DFT results

1. BiLi<sub>3</sub>O<sub>4</sub> (space group P4<sub>2</sub>/mnm), (1 1 0)-oriented surface: r2SCAN surface energy σ 0.60 J/m2
2. Pd<sub>3</sub>S<sub>2</sub>Sn<sub>2</sub> (space group R-3m), (0001)-oriented surface: r2SCAN+rVV10 surface energy σ 0.68 J/m2